Computed values

According to rev-vdW-DF2, the band of the O-H stretch of OH bonded to Si (one mode per cell) at the reacting site after the step O-H* + SiMe3Cl → O-SiMe2Cl* + CH4 on α-cristobalite SiO2(101) with 4.9 single silanols per nm² (1.6 nm² cell) (remark: such values missed their lab check in r2SCAN+rVV10; the product may have lower forms) has a harmonic frequency of 3642 1/cm.
According to LAK with a full core hole on r²SCAN geometries, an O atom (of a hydroxyl; neighbours Zn at 1.93 Å (which has 4 O), In at 2.08 Å (6 O); H at 0.986 Å; 0.99 Å from the defect) at interstitial H (charge +1; as a hydroxyl; nearest metals Zn at 2.5 Å, In at 2.6 Å, Ga at 3.0 Å, In at 3.0 Å and In at 3.2 Å) in InGaZnO4 (amorphous) (remark: such values missed their lab check; a learned potential made the glass; includes a lasting rearrangement of the glass) has an O K-edge XANES onset shift (same atom, with defect minus without) of 1.60 eV and an O K-edge XANES centroid shift (same atom, with defect minus without) of 0.95 eV.